First-principles data

At the r2SCAN+D3(BJ)-ATM level, the point defect O_N (next to 2 Ga and 2 In) in Ga4InN5 (Imm2) (sublattice concentration 1/15) (remark: doubtful: it includes the strain energy of another functional's geometry) shows a substitution energy E_sub of -1.45 eV.
According to DFT-LDA, the point defect Si_As (site 6 of 6) in Al7PAs6 (Cm) (sublattice concentration 1/18) (remark: doubtful: it includes the strain energy of another functional's geometry) has a substitution energy E_sub of 2.17 eV.